With r²SCAN+rVV10, we obtain for Cs2PtC2(10-10) (P-3m1) on MoSe2(0001) (P63/mmc) a work of separation of 0.305 J/m2, a minimum atom–atom distance between film and substrate of 3.74 angstrom and a dipole potential step across the interface of -2.38 eV. With r²SCAN+rVV10, we obtain for NiAl(110) (Pm-3m) on KBr(110) (Fm-3m), lattice match 3 (remark: this method failed a lab check: work of separation) a work of separation of 0.330 J/m2. Calculations on BaTiO3(100) (P4mm) on Cs2S3(010) (Cmc21) with r²SCAN+rVV10 yield a work of separation of 0.719 J/m2, a minimum atom–atom distance between film and substrate of 2.64 angstrom and a dipole potential step across the interface of 2.60 eV. With r²SCAN+rVV10, we obtain for Gd2O3(110) (Ia-3) on SiC(110) (F-43m) a work of separation of 2.03 J/m2, a minimum atom–atom distance between film and substrate of 1.69 angstrom and a dipole potential step across the interface of -2.85 eV. Calculations on WN(0001) (P-6m2) on PtCoO2(0001) (R-3m) with r²SCAN+rVV10 yield a work of separation of 8.23 J/m2, a minimum atom–atom distance between film and substrate of 2.67 angstrom and a contact potential difference (CPD) of 0.0806 eV. With r²SCAN+rVV10, we obtain for Ag3Sn(001) (Pmmn) on MoP(10-11) (P-6m2) a work of separation of 2.25 J/m2, a minimum atom–atom distance between film and substrate of 2.60 angstrom and a contact potential difference (CPD) of 0.0427 eV. Calculations on GaAs(110) (F-43m) on LuN(100) (Fm-3m) with r²SCAN+rVV10 yield a work of separation of 0.502 J/m2, a minimum atom–atom distance between film and substrate of 3.00 angstrom and a dipole potential step across the interface of 0.400 eV. Calculations on BiI3(0001) (R-3) on MoTe2(0001) (P63/mmc) with r²SCAN+rVV10 yield a work of separation of 0.228 J/m2, a minimum atom–atom distance between film and substrate of 3.86 angstrom and a dipole potential step across the interface of -0.0137 eV. Calculations on R-3c LaCuO3(01-12) on C2/c Y2MoO6(100) with r²SCAN+rVV10 (remark: this method failed a lab check: work of separation) yield a work of separation of 1.72 J/m2. Calculations on RuO2(101) (P42/mnm) on V2AlC(0001) (P63/mmc) with r²SCAN+rVV10 yield a work of separation of 5.14 J/m2, a minimum atom–atom distance between film and substrate of 1.77 angstrom and a contact potential difference (CPD) of 0.425 eV. With r²SCAN+rVV10, we obtain for WN(10-10) (P-6m2) on TaN(100) (Fm-3m), lattice match 2 a work of separation of 2.84 J/m2, a minimum atom–atom distance between film and substrate of 1.98 angstrom and a contact potential difference (CPD) of 1.98 eV. Calculations on MnPt(101) (P4/mmm) on La4Ti3O12(0001) (R-3) with r²SCAN+rVV10 (remark: this method failed a lab check: work of separation) yield a work of separation of 1.42 J/m2. Calculations on P-6m2 LiPd(10-11) on P63/mmc Ti2AlN(0001) with r²SCAN+rVV10 yield a work of separation of 3.49 J/m2, a minimum atom–atom distance between film and substrate of 2.46 angstrom and a contact potential difference (CPD) of -1.17 eV. With r²SCAN+rVV10, we obtain for Ta(110) (Im-3m) on LiNbO3(11-20) (R3c) (remark: this method failed a lab check: work of separation) a work of separation of 2.77 J/m2. With r²SCAN+rVV10, we obtain for Ag2BaGeS4(100) (I-42m) on CuGaSe2(101) (I-42d) a work of separation of 0.574 J/m2, a minimum atom–atom distance between film and substrate of 2.23 angstrom and a dipole potential step across the interface of -0.164 eV. With r²SCAN+rVV10, we obtain for Ba2NF(10-14) (R-3m) on MoSe2(0001) (P63/mmc) a work of separation of 0.609 J/m2, a minimum atom–atom distance between film and substrate of 3.37 angstrom and a dipole potential step across the interface of -2.03 eV. With r²SCAN+rVV10, we obtain for TiN(100) (Fm-3m) on BaZnF4(010) (Cmc21) (remark: this method failed a lab check: work of separation) a work of separation of 0.467 J/m2. With r²SCAN+rVV10, we obtain for Fm-3m CaF2(111) on P63mc GaN(0001)A a work of separation of 1.26 J/m2, a minimum atom–atom distance between film and substrate of 1.97 angstrom and a dipole potential step across the interface of 0.817 eV. With r²SCAN+rVV10, we obtain for Ta2C(10-10) (P-3m1) on HfO2(010) (Pbca) (remark: this method failed a lab check: work of separation) a work of separation of 3.12 J/m2. Calculations on TiAlN2(001) (P4/mmm) [rock salt (100)] on Au(111) (Fm-3m), lattice match 4 with r²SCAN+rVV10 yield a work of separation of 2.29 J/m2, a minimum atom–atom distance between film and substrate of 2.72 angstrom and a contact potential difference (CPD) of -3.57 eV. Calculations on BaSnO3(100) (Pm-3m) on Si(100) (Fd-3m) with r²SCAN+rVV10 yield a work of separation of 3.11 J/m2, a minimum atom–atom distance between film and substrate of 1.62 angstrom and a dipole potential step across the interface of -0.803 eV. With r²SCAN+rVV10, we obtain for CoSn(0001) (P6/mmm) on Cu(111) (Fm-3m) a work of separation of 3.25 J/m2, a minimum atom–atom distance between film and substrate of 2.33 angstrom and a contact potential difference (CPD) of -0.188 eV. With r²SCAN+rVV10, we obtain for ZnSe(111)A (F-43m) on Ag2BaSnSe4(010) (I222) a work of separation of 0.706 J/m2, a minimum atom–atom distance between film and substrate of 2.34 angstrom and a dipole potential step across the interface of -0.568 eV. Calculations on YCuO2(11-20) (P63/mmc) on AlInN2(010) (Pmc21) [wurtzite (10-10)] with r²SCAN+rVV10 yield a work of separation of 1.59 J/m2, a minimum atom–atom distance between film and substrate of 2.22 angstrom and a dipole potential step across the interface of -0.962 eV.